{"formula": "Pb-terminated PbTiO3(100) (tetragonal perovskite type) with a Co(0001) overlayer", "xc": "r2SCAN+rVV10", "metal–substrate distance [Å]": 2.30}
{"formula": "1L-ZrS2/1L-PtTeS", "xc": "HSE06 with r2SCAN's spin-orbit shift", "calculated band gap of PtTeS [eV]": 1.23, "calculated band gap of ZrS2 [eV]": 1.98}
{"formula": "Fm-3m Al(111) on R-3c Al2O3(01-12), fit 4", "experiment": "Al on Al2O3: Schottky barrier for electrons = 1.42 eV (film, lower-barrier electrode of Al-Al2O3-Al tunnel structure, oxide 20-40 A, under bias, no image-force correction, internal photoemission)", "xc": "r2SCAN+rVV10 with HSE06 band edges", "remark": "this method failed a lab check: a barrier's change between two metals on one substrate", "electron barrier height [eV]": 3.02, "hole barrier height [eV]": 5.17}
{"formula": "Pnma SnSe(100) on Pnnm In4Te3(010)", "xc": "r2SCAN+rVV10 with HSE06 band edges", "hole barrier from SnSe into In4Te3 [eV]": -0.480, "electron barrier from In4Te3 into SnSe [eV]": 0.0358}
{"formula": "Ge0.96875Si0.03125/GaAs heterojunction, coherently strained to (110)-oriented Ge", "xc": "HSE06 + spin-orbit coupling", "remark": "this method failed a lab check: barrier for electrons", "electron barrier from Ge0.96875Si0.03125 into GaAs [eV]": 0.0150}
{"formula": "tetragonal ScVO4(101) grown on tetragonal BaWO4(001)", "xc": "r2SCAN+rVV10", "work of separation [J m-2]": 0.921, "shortest nearest-neighbour distance across the interface [Å]": 2.10, "dipole-induced potential shift at the interface [eV]": 0.0938}
{"formula": "Hg0.3125Zn0.375Cd0.3125S0.375Se0.5Te0.125/CdS heterojunction, coherently strained to (001)-oriented InP", "xc": "HSE06 + spin-orbit coupling", "electron barrier from Hg0.3125Zn0.375Cd0.3125S0.375Se0.5Te0.125 into CdS [eV]": 0.260, "hole barrier from Hg0.3125Zn0.375Cd0.3125S0.375Se0.5Te0.125 into CdS [eV]": 0.798, "calculated band gap of Hg0.3125Zn0.375Cd0.3125S0.375Se0.5Te0.125 [eV]": 1.03, "calculated band gap of CdS [eV]": 2.09}
{"formula": "rhombohedral RhF3(01-12) grown on rhombohedral Al2O3(01-12)", "xc": "r2SCAN+rVV10", "work of separation [J m-2]": 1.77, "shortest nearest-neighbour distance across the interface [Å]": 1.72, "dipole-induced potential shift at the interface [eV]": 2.19}
{"formula": "(105) Ga2GeP4Zn surface", "sg": "I-42m, No. 121", "xc": "r2SCAN meta-GGA", "remark": "may be polar", "surface energy per unit area [J m-2]": 1.0}
{"formula": "β-ZrSi", "sg": "Cmcm", "xc": "r2SCAN+rVV10", "interfacial adhesion work with GaN(10−10) computed using r2SCAN+rVV10 [J m-2]": 2.10, "interface energy γ_int on GaN(10−10) from r²SCAN+rVV10 [J m-2]": 1.81, "wetting ratio with the (10−10) surface of GaN calculated using r2SCAN with rVV10 nonlocal correlation": 0.58}
{"formula": "HfNF", "sg": "R-3m", "xc": "r2SCAN meta-GGA", "energy released on reaction with solid Cu [eV per Cu atom]": 0.00, "first-step copper uptake by weight of starting material [%]": 0.0}
{"formula": "I4/mmm In(110) on P21/c HfO2(11-1), fit 2", "xc": "r2SCAN+rVV10", "remark": "this method failed a lab check: work of separation", "work of separation [J m-2]": 0.600}
{"formula": "cubic KCl(100) grown on orthorhombic CsS(011)", "xc": "r2SCAN+rVV10", "work of separation [J m-2]": 0.195, "shortest nearest-neighbour distance across the interface [Å]": 3.38, "dipole-induced potential shift at the interface [eV]": 0.613}
{"formula": "rhombohedral CdCl2(0001) grown on trigonal Ge2Sb2Te5(0001), lattice match 2", "xc": "r2SCAN+rVV10", "work of separation [J m-2]": 0.193, "shortest nearest-neighbour distance across the interface [Å]": 3.61, "dipole-induced potential shift at the interface [eV]": -0.0139}
{"formula": "Ga0.0625In0.9375As/In0.625Al0.375As0.25P0.75 heterojunction, coherently strained to (001)-oriented In0.75Al0.25As", "xc": "HSE06 + spin-orbit coupling", "electron barrier from Ga0.0625In0.9375As into In0.625Al0.375As0.25P0.75 [eV]": 0.821, "hole barrier from Ga0.0625In0.9375As into In0.625Al0.375As0.25P0.75 [eV]": 0.373, "calculated band gap of Ga0.0625In0.9375As [eV]": 0.333, "calculated band gap of In0.625Al0.375As0.25P0.75 [eV]": 1.53}
{"formula": "orthorhombic Pt2Ge3(100) grown on tetragonal NbO2(100)", "xc": "r2SCAN+rVV10", "shortest nearest-neighbour distance across the interface [Å]": 1.81, "dipole-induced potential shift at the interface [eV]": 1.09}